Calculated properties

At the DFT-r2SCAN level, orthorhombic Gd3InO6 [Cmc21] shows a mean Bader charge on gadolinium atoms of 2.15 e, a mean Bader charge on indium atoms of 1.77 e and a mean Bader charge on oxygen atoms of -1.37 e. According to DFT-r2SCAN, hexagonal MnZn2 [P6/mmm] has a modulus of the zinc nuclear quadrupole coupling e²Qq/h of 14.9 MHz and a highest Zn NQR frequency of 4.45 MHz.